Simulation summary

## Si2N2O (space group Cmc21, orthorhombic), N_O–N_O, charge +1, spin 1/2, about Cs symmetry, nucleus: N with 1 N at 1.37 Å and 2 Si at 1.84 Å, part of the defect, 1.37 Å from the atom with the most spin
HSE06 hybrid DFT results
principal component of A(¹⁴N) with the smallest absolute value: -3.53 MHz
intermediate-magnitude principal value of the ¹⁴N hyperfine tensor: -3.79 MHz
¹⁴N HFC tensor principal value of greatest magnitude: 60.7 MHz
core spin-polarisation contribution to the ¹⁴N Fermi contact term: -21.1 MHz

## 2H-AlN, Zr_Al–Sc_Al, charge 0, spin 1/2, about C1 symmetry, nucleus: N with 3 Al at 1.86 to 1.89 Å and 1 Zr at 2.12 Å, 2.12 Å from the atom with the most spin
HSE06 hybrid DFT results
principal component of A(¹⁴N) with the smallest absolute value: 8.47 MHz
intermediate-magnitude principal value of the ¹⁴N hyperfine tensor: 8.59 MHz
¹⁴N HFC tensor principal value of greatest magnitude: 13.7 MHz
core spin-polarisation contribution to the ¹⁴N Fermi contact term: -1.29 MHz

## h-BN (space group P63/mmc), B on N's site, at the measured lattice, charge -1, spin 1/2, about C3v symmetry, nucleus: N with 3 B at 1.44 to 1.45 Å, 3.27 Å from the atom with the most spin, mean of 3 alike
HSE06 hybrid DFT results
principal component of A(¹⁴N) with the smallest absolute value: 3.03 MHz
intermediate-magnitude principal value of the ¹⁴N hyperfine tensor: 3.09 MHz
¹⁴N HFC tensor principal value of greatest magnitude: 5.76 MHz
core spin-polarisation contribution to the ¹⁴N Fermi contact term: -0.74 MHz